| Compound | System | Theory | Sharvin conductance per unit area through the (001) plane [×10¹⁵ S/m²] | Sharvin conductance per unit area through the (110) plane [×10¹⁵ S/m²] | Sharvin conductance per unit area through the (111) plane [×10¹⁵ S/m²] |
|---|---|---|---|---|---|
| CsCl-type TlCa | r2SCAN lattice parameters and atomic positions | LAK | 0.528 | 0.648 | 0.718 |